{"formula": "alpha-quartz SiO2", "sg": "P3221", "case": "C on O's site next to interstitial Cu, charge +2, spin 1/2, about C1 symmetry, nucleus: Cu with 2 O at 1.86 to 1.89 Å and 1 C at 2.11 Å, part of the defect, 2.11 Å from the atom with the most spin", "xc": "PBEsol on HSE06 geometries", "remark": "transition-metal guests' couplings missed their lab check; may be spin-contaminated; the orbital term is left out, and may be large", "axial hyperfine parameter b of copper-63 (A∥ = a_iso + 2b) [MHz]": -40.1}
{"formula": "wurtzite ZnO", "case": "oxygen-site sulfur neighboring zinc-site copper, charge +1, spin 1, about Cs symmetry, nucleus: Cu with 3 O at 1.88 to 1.90 Å and 1 S at 2.24 Å, part of the defect and with the most spin", "xc": "HSE06 hybrid DFT", "remark": "transition-metal guests' couplings missed their lab check; the orbital term is left out, and may be large", "axial hyperfine parameter b of copper-63 (A∥ = a_iso + 2b) [MHz]": -47.6}
{"formula": "monoclinic HfO2", "case": "copper at an interstitial site neighboring hafnium-site yttrium, charge +1, spin 1/2, about C1 symmetry, nucleus: Cu with 4 O at 1.90 to 1.92 Å and 2 Hf at 2.55 Å, part of the defect and with the most spin", "xc": "HSE06 hybrid DFT", "remark": "transition-metal guests' couplings missed their lab check; the orbital term is left out, and may be large", "axial hyperfine parameter b of copper-63 (A∥ = a_iso + 2b) [MHz]": -256}